YSn3 on BeTe(001) by r2SCAN with HSE06 band edges (remark: this method failed its lab check) -> electron barrier 1.36 eV, hole barrier 1.04 eV
TiGe2 on ZnTe(110) by r2SCAN with HSE06 band edges (remark: this method failed a lab check: a barrier's change between two contacts on one III–V crystal; this method failed a lab check: a barrier's change between two nitrides or other such compounds on Si or Ge) -> electron barrier 1.03 eV, hole barrier 0.93 eV
α-In2Se3 monolayer (tetrahedral In down) contacted by Re(10-10) by r2SCAN+rVV10 with HSE06 band edges (remark: the sheet didn't stay whole; this method failed a lab check: a barrier's change between two contacts, against spectra) -> electron barrier 0.262 eV, hole barrier 1.276 eV
film of cubic LiZn(110) on tetragonal CdSnP2(110) by r2SCAN+rVV10 with HSE06 band edges (remark: this method failed a lab check: a barrier's change between two metals on one substrate) -> electron barrier 0.16 eV, hole barrier 1.04 eV
film of HfNi2Si2 on CdZnTe2(001) by r2SCAN with HSE06 band edges (remark: this method failed its lab check) -> electron barrier 0.84 eV, hole barrier 0.64 eV
film of YRh2 on InGaP2(001) by r2SCAN with HSE06 band edges (remark: this method failed its lab check) -> electron barrier 0.59 eV, hole barrier 1.14 eV
film of Ni3B on BAs(001) by r2SCAN with HSE06 band edges (remark: this method failed its lab check) -> electron barrier 1.34 eV, hole barrier 0.43 eV
rutile-structured SiO2(100) covered by Au(111) by r2SCAN+rVV10 with HSE06 band edges -> electron barrier 2.90 eV; vs experiment: Au on SiO2 (amorphous): Schottky barrier for electrons 4.1 eV (typical value)
film of TaSi2 on Si(100), with segregated Ag by r2SCAN with HSE06 band edges (remark: this method failed its lab check) -> electron barrier 0.55 eV, hole barrier 0.57 eV
film of Ni2In3 on InAlP2(001) by r2SCAN with HSE06 band edges (remark: this method failed its lab check) -> electron barrier 1.16 eV, hole barrier 1.08 eV
film of CoAl on BP(110) by r2SCAN with HSE06 band edges (remark: this method failed a lab check: a barrier's change between two contacts on one III–V crystal; this method failed a lab check: a barrier's change between two nitrides or other such compounds on Si or Ge) -> electron barrier 1.39 eV, hole barrier 0.56 eV
LaSi2 on H-terminated diamond(111) by r2SCAN with HSE06 band edges (remark: this method failed its lab check) -> electron barrier 2.40 eV, hole barrier 2.90 eV
film of V3Si on 6H-SiC(000-1) by r2SCAN with HSE06 band edges (remark: this method failed its lab check) -> electron barrier 0.86 eV, hole barrier 2.05 eV
film of hexagonal Ti(10-10) on orthorhombic BaSiO3(001) by r2SCAN+rVV10 with HSE06 band edges (remark: this method failed a lab check: a barrier's change between two metals on one substrate) -> electron barrier 0.34 eV, hole barrier 6.12 eV
film of TiC on GaAs(110) by r2SCAN with HSE06 band edges (remark: this method failed a lab check: a barrier's change between two contacts on one III–V crystal; this method failed a lab check: a barrier's change between two nitrides or other such compounds on Si or Ge) -> electron barrier 0.35 eV, hole barrier 0.88 eV
film of PtBi on GaN(0001) by r2SCAN with HSE06 band edges (remark: this method failed its lab check) -> electron barrier 0.74 eV, hole barrier 2.41 eV